[rev-vdW-DF2] CH2CNC on the (0001) surface of ruthenium precovered with 3.9 nitrogen atoms per nm², cell cross-section 1.02 nm^2 (remark: the layer rearranges into a higher form than its reference, and a lower one may exist; the search may have missed a lower arrangement of the layer): shortest interfacial C–Ru bond, adsorbate C to surface Ru = 1.98 angstrom, shortest interfacial N–Ru bond, adsorbate N to surface Ru = 2.20 angstrom, largest C-N bond length inside the adsorbate = 1.40 angstrom, r(C–C) within the adsorbate = 1.44 angstrom, largest C-H bond length inside the adsorbate = 1.10 angstrom